DFT results

| Crystal | Space group | System | Method | Remark | log₁₀ D (D in m²/s) at 100 °C | log₁₀ D (D in m²/s) at 400 °C | log₁₀ D (D in m²/s) at 800 °C | Apparent activation energy of the diffusion coefficient at 400 °C [eV] | log₁₀ of the diffusivity prefactor in m²/s at 400 °C |
|---|---|---|---|---|---|---|---|---|---|
| IrO2 | P42/mnm | He migration by the interstitial mechanism, in the slowest direction, within the (001) plane | r²SCAN + harmonic transition-state theory | not checked against measurements; rough, as the barrier is comparable to kT | -28.7 | -18.9 | -14.3 | 1.62 | -6.7 |
| RhSi | #62 | interstitial helium diffusion, via kick-out of Si by He, along [100], the slowest diffusion direction | RPBE + harmonic transition-state theory on rescaled r²SCAN geometries and vibrations | not checked against measurements | -21.2 | -14.4 | -11.2 | 1.15 | -5.8 |